Simulation summary

Crystal & Case & Theory & Remark & Free-surface minus interface segregation energy per solute atom (Rice-Wang, negative = embrittling), with the solute at its as-cleaved surface site [eV] \\
\hline
N at the bcc W Σ3(110) twist grain boundary & one solute per 0.85 nm² of boundary area & RPBE & only its sign in r2SCAN was checked against measurements & -1.80 \\